First-principles data

r2SCAN+SOC gives MgHg2S3 (space group Immm, #71) (on the lattice of MgCd2S3) a density of states within about 0.2 eV of the Fermi level of 0.230 states/eV per atom.
PET-OMat-S (machine-learned potential) gives Zn6S3Se2Te (space group P31m, #157) a bulk modulus of 58 GPa.
PBEsol predicts that ZnTe (space group F-43m, #216) (+4.5% shear strain between [001] and [110]) (remark: doubtful) has a static dielectric constant of 11.6. Experimentally, unstrained ZnTe (F-43m) has a static permittivity of 9.7.
PBEsol predicts that MgYScHfO6 (space group R3, #146) (-2.4% biaxial strain in the (0001) plane) has a volume of 11.7 Å³ per atom.
AM05 predicts that Y5RuAl4 (space group P4/mmm, #123) (remark: doubtful: it includes the strain energy of another functional's geometry) has a formation energy of -0.39 eV per atom.
rVV10 predicts that HfSnS2Se2 (space group C2/m) has a volume of 25.2 Å³ per atom.
PBEsol gives Cs2Pd3Se4 (space group Fmmm) a calculated band gap of 1.01 eV.
AM05 gives Sc2AgAl (space group P4/mmm, #123) a formation energy of -0.37 eV per atom.
PBEsol predicts that AgSn (space group Amm2) has a density of states within about 0.2 eV of the Fermi level of 0.328 states/eV per atom.
HSE06 predicts that Cu6BSn2 (space group Fm-3m, #225) has a lowest optical phonon at the zone centre (negative if imaginary) of 53.22 cm⁻¹.
PBEsol predicts that NaGaSe2 (space group R-3m) has a formation energy of -0.73 eV per atom.
r²SCAN gives Cd4Zn3Te7 (space group R3m, #160) a lowest optical phonon at the zone centre (negative if imaginary) of 18.29 cm⁻¹, a mean lattice thermal conductivity at 300 K of 3.862 W/(m K), a lattice thermal conductivity across the c axis at 300 K of 4.148 W/(m K), a lattice thermal conductivity along the c axis at 300 K of 3.290 W/(m K) and a mean lattice thermal conductivity at 300 K with a single isotope of each element of 3.929 W/(m K).
optPBE-vdW predicts that Al5P2AsBi2 (space group C2) has a formation energy of -0.35 eV per atom.
PET-OMAD-S (machine-learned potential) gives La2AgSi (space group Fm-3m, #225) a longitudinal speed of sound in a polycrystal of 3.386 km/s, a transverse speed of sound in a polycrystal of 1.277 km/s and an elastic Debye temperature of 147.1 K.
r²SCAN gives Ga3AlN3Sb (space group Cm, #8) (+2.4% biaxial strain in the (001) plane, other dimensions held) a lowest optical phonon at the zone centre (negative if imaginary) of 109.6 cm⁻¹.
HSE06 gives CaMgAl (space group Imma, #74) a formation energy of -0.19 eV per atom.
GLLB-SC gives anatase TiO2 (space group I41/amd) (+1.6% uniaxial strain along [001]) a calculated band gap of 4.37 eV. When unstrained TiO2 (anatase, I41/amd) is measured, the band gap is 3.2 eV.
PBEsol predicts that Rb2AsF5 (space group I4mm) has a static dielectric constant of 7.0.
PET-OMAD-S (machine-learned potential) predicts that Hg4SeTe3 (space group R3m, #160) has a volume of 33.2 Å³ per atom.
r²SCAN gives Ti4CuZn (space group P4/mmm, #123) a lowest optical phonon at the zone centre (negative if imaginary) of 116.5 cm⁻¹.
LAK predicts that Cd4TeO3 (space group P-43m, #215) (remark: doubtful: it includes the strain energy of another functional's geometry) has an energy of mixing from CdTe and CdO in the F-43m structure of 171.5 meV/atom.
r²SCAN predicts that PdCu7 (space group Fm-3m, #225) has a lowest optical phonon at the zone centre (negative if imaginary) of 103.6 cm⁻¹.
PBEsol predicts that Cu2ZnIn2Se5 (space group Cm) has a bulk modulus of 63 GPa.
PBEsol predicts that Ba4Zr3PbO12 (space group Im-3m) has a static dielectric constant of 61.5.